Calculated properties

AgSe (F-43m), (110) surface plane, 12.4 Å slab; DFT (PBE); density of electronic states g(E) within roughly 0.2 eV on either side of the Fermi level: 0.919 states/eV per atom
ordered Hf0.5Ti0.5Si2 (C2/m), (001) surface plane, 21.7 Å slab; DFT (PBE); density of electronic states g(E) within roughly 0.2 eV on either side of the Fermi level: 0.220 states/eV per atom
Zr2Ga (I4/mcm), (101) surface plane, 4.2 Å slab; DFT (PBEsol); density of electronic states g(E) within roughly 0.2 eV on either side of the Fermi level: 1.349 states/eV per atom
OsPt4 (R-3m), (10-11) surface plane, 7.1 Å slab; r2SCAN meta-GGA; density of electronic states g(E) within roughly 0.2 eV on either side of the Fermi level: 1.230 states/eV per atom
ScBN2 (C2/m), (100) surface plane, 10.1 Å slab; BLYP; density of electronic states g(E) within roughly 0.2 eV on either side of the Fermi level: 0.154 states/eV per atom
ordered Ta0.5Nb0.5As0.5P0.5 (Imm2), (100) surface plane, 10.1 Å slab; r2SCAN meta-GGA; density of electronic states g(E) within roughly 0.2 eV on either side of the Fermi level: 0.467 states/eV per atom
ZrNiGe2 (Pmn21), (100) surface, 3.9 Å film; vdW-DF-cx (remark: doubtful); density of electronic states g(E) within roughly 0.2 eV on either side of the Fermi level: 0.460 states/eV per atom
TaAsO (P21/c), (010) surface plane, 11.3 Å slab; r2SCAN meta-GGA; density of electronic states g(E) within roughly 0.2 eV on either side of the Fermi level: 0.232 states/eV per atom
L10 NiCu (P4/mmm), (110) surface, 13.8 Å film; DFT (PBEsol) (remark: doubtful); density of electronic states g(E) within roughly 0.2 eV on either side of the Fermi level: 1.258 states/eV per atom
S-phase MgCuAl2, (001) surface plane, 3.5 Å slab; r2SCAN meta-GGA; density of electronic states g(E) within roughly 0.2 eV on either side of the Fermi level: 0.763 states/eV per atom
HfNiSi2 (Pmn21), (100) surface, 3.9 Å film; DFT (PBEsol); density of electronic states g(E) within roughly 0.2 eV on either side of the Fermi level: 0.438 states/eV per atom
W3Ge2Si4 (C2/m), (001) surface plane, 13.7 Å slab; PBE+SOC; density of electronic states g(E) within roughly 0.2 eV on either side of the Fermi level: 0.505 states/eV per atom
fcc Cu, (001) surface plane, 5.3 Å slab; r²SCAN+D3(BJ); density of electronic states g(E) within roughly 0.2 eV on either side of the Fermi level: 0.301 states/eV per atom
MoP (P-6m2), (11-20) surface plane, 6.5 Å slab; optB86b-vdW; density of electronic states g(E) within roughly 0.2 eV on either side of the Fermi level: 0.788 states/eV per atom
ZrSi2-type HfGe2, (001) surface plane, 9.4 Å slab; vdW-DF (remark: doubtful); density of electronic states g(E) within roughly 0.2 eV on either side of the Fermi level: 0.348 states/eV per atom
PdSn, film with its surfaces parallel to the (100) planes, thickness of about 9 Å, with substitution of the outermost Sn by Ge; DFT (PBE); density of electronic states g(E) within roughly 0.2 eV on either side of the Fermi level: 0.421 states/eV per atom
NbMn (Cmmm), (010) surface plane, 13.4 Å slab; DFT (PBEsol); density of electronic states g(E) within roughly 0.2 eV on either side of the Fermi level: 1.118 states/eV per atom; spin polarization near the Fermi level: 10.04 %; max. atomic spin moment m_s: 1.591 Bohr magnetons
TaN, (11-20) film, about 7 Å thick, with W for the outermost Ta; DFT (PBEsol); density of electronic states g(E) within roughly 0.2 eV on either side of the Fermi level: 0.507 states/eV per atom
WSi2, film with its surfaces parallel to the (110) planes, thickness of about 9 Å, with substitution of the outermost W by Ta; DFT-LDA; density of electronic states g(E) within roughly 0.2 eV on either side of the Fermi level: 0.661 states/eV per atom
CoCu (Pmmn), (001) surface plane, 15.0 Å slab; DFT (PBEsol); density of electronic states g(E) within roughly 0.2 eV on either side of the Fermi level: 0.912 states/eV per atom; spin polarization near the Fermi level: -63.38 %; max. atomic spin moment m_s: 1.631 Bohr magnetons
Ba2ScCAs (P-6m2), (11-20) surface, 4.2 Å film; AM05; density of electronic states g(E) within roughly 0.2 eV on either side of the Fermi level: 0.701 states/eV per atom
Ag (Fm-3m), (111) surface, 9.6 Å film; DFT (PBE); density of electronic states g(E) within roughly 0.2 eV on either side of the Fermi level: 0.299 states/eV per atom
Mn2As (P4/nmm), (100) surface plane, 3.6 Å slab; DFT (PBEsol); density of electronic states g(E) within roughly 0.2 eV on either side of the Fermi level: 0.924 states/eV per atom; spin polarization near the Fermi level: -29.77 %; max. atomic spin moment m_s: 3.162 Bohr magnetons
ZrN, film with its surfaces parallel to the (10-10) planes, ~8 Å thick; DFT (PBEsol); density of electronic states g(E) within roughly 0.2 eV on either side of the Fermi level: 0.384 states/eV per atom